According to r2SCAN, the Te_{P}–Vac_{Ga} center in 3C-gallium phosphide (charge -2) (remark: such values missed their lab check, which had only other elements; one k-point can split like atoms by about 0.3 eV) has an initial-state P 2p core-level binding-energy shift relative to the perfect crystal, averaged over 3 atoms 2.7 Å from the defect center of -1.38 eV, an initial-state Ga 2p core-level binding-energy shift relative to the perfect crystal, averaged over 3 atoms 3.2 Å from the defect center of -0.37 eV, an initial-state Ga 2p core-level binding-energy shift relative to the perfect crystal, averaged over 6 atoms 3.9 Å from the defect center of -0.71 eV and an initial-state Ga 2p core-level binding-energy shift relative to the perfect crystal, averaged over 3 atoms 4.6 Å from the defect center of -0.75 eV.